Q: What does HSE06 hybrid DFT give for magnesium tellurite (space group R-3, no. 148)?
A: The calculated bandgap energy is 4.59 eV.